5-layer stack of BN in Ab Ca Ab Ca Ab stacking, stacking written from the bottom layer up, anion sites capitalized / optB86b-vdW (remark: not checked against measurements) / cell parameter a (kept at the isolated-layer value): 2.510 Å / Eb per interface: 25.56 meV/Å^2 / potential step (top vacuum minus bottom vacuum): 0.0 mV / OOP 2D polarization (positive when pointing up): 0.000 pC/m
bare RuAl(110) surface, O atom (in C4O4W; bonded to C, and to Ru of the surface; O-C 1.22 Å, O-surface Ru 2.27 Å) of reacted W(CO)6 (split into C4O4W (on Al and Ru) and 2 × CO (on Ru)), adsorbed at an areal density of 1.00/nm² / r²SCAN ΔSCF on r²SCAN+rVV10 geometries (remark: its lab check passed, but had no case like this; other products may be lower) / EB(O 1s) (EF = 0, calibrated to one experimental line): 530.99 eV
the gas-phase reaction Si(NCO)4 + HF → SiF(NCO)3 + HNCO / transition-state theory on ωB97M-V//PBE0-D3(BJ) (remark: not checked against measurements; the barrier from the reactants' complex may be much higher) / log10(k′/s⁻¹), with k′ the pseudo-first-order rate constant at 100 Pa co-reactant and 200 °C: -8.0 / log10(k′/s⁻¹), with k′ the pseudo-first-order rate constant at 100 Pa co-reactant and 300 °C: -6.1 / log10(k′/s⁻¹), with k′ the pseudo-first-order rate constant at 100 Pa co-reactant and 400 °C: -4.9
near-interface O vacancy in Si4O5N2/Si(001), d = 3.4 Å from interface 2 into a-Si4O5N2, local coordination 2 × Si / HISS (remark: one site in one model; shallow levels aren't counted) / charge state of lowest formation energy over the whole Si band gap: 0.00 e
the gas-phase protolysis Al(CH3)2Cl + HN(CH3)2 → Al(N(CH3)2)(CH3)2 + HCl / collision-limit rate theory on r²SCAN-D4//ωB97X-D3(BJ) (remark: the same calculation in ωB97M-V missed its lab check on rates; no saddle was found, and the real rate may be far lower; the pair may be trapped as a complex) / upper limit to log₁₀ k at 100 °C (high-pressure limit, k in cm³ molecule⁻¹ s⁻¹): -21.6 / upper limit to log₁₀ k at 200 °C (high-pressure limit, k in cm³ molecule⁻¹ s⁻¹): -19.3 / upper limit to log₁₀ k at 300 °C (high-pressure limit, k in cm³ molecule⁻¹ s⁻¹): -17.8 / upper limit to log₁₀ k at 400 °C (high-pressure limit, k in cm³ molecule⁻¹ s⁻¹): -16.8
gas-phase ion-pair formation e⁻ + MoCl2(PMe3)2 → MoCl2(PMe3)⁻ + PMe3⁺ + e⁻ / r²SCAN-D4//ωB97X-D3(BJ) (remark: not checked against measurements; a ground state's spin is unsure) / thermochemical threshold at 0 K: 8.07 eV
fluorinated monoclinic HfO2(-111), with 18.3 F per nm², reaction Hf* + PMe3(g) → Hf(PMe3)* at a top Hf atom (originally bonded to already come out onto the surface, 6.3 Å from its site, and has 6 F), in a rebuilt form of the surface, 1.31 nm² cell / rev-vdW-DF2//r²SCAN+rVV10 (remark: not checked against measurements; a state may be metastable; the surface has many rebuilt forms, and lower ones may exist; the surface is metastable, as it has a lower form) / reaction energy of ligand uptake: -1.47 eV
gas-phase elimination of an atomic bromine anion from CBrI3⁻ to leave CI3 / ωB97M-V//ωB97X-D3(BJ) (remark: not checked against measurements) / ΔE of dissociation at 0 K: 0.84 eV
dissociation of gas-phase RhFCl2⁺ into RhFCl⁺ and Cl / ωB97M-V//ωB97X-D3(BJ) (remark: not checked against measurements; a ground state's spin is unsure) / ΔE of dissociation at 0 K: 1.81 eV
the gas-phase reaction WOCl4(thf) → WOCl4 + THF, thf: tetrahydrofuran / ωB97M(2)//PBE0-D3(BJ) (remark: this method missed its lab check) / bond dissociation enthalpy (BDE) at 298 K: 91.0 kJ mol⁻¹
dissociation of adsorbed CH3CCHC into adsorbed CH2CCHC and H on the Ni/Si-terminated NiSi(111) surface / r²SCAN+rVV10//rev-vdW-DF2 (remark: the same calculation in rev-vdW-DF2 missed its lab check) / activation energy from the adsorbed reactant: 1.27 eV
In in place of one Ni atom in the top plane of the Ni-terminated δ-Ni2Si(100) surface, axes b < a < c, In relaxes off the site / rev-vdW-DF2 (remark: this method missed its lab check on pure metals) / segregation energy relative to the equivalent site 4.4 Å below the surface (negative if this site is favored): -2.88 eV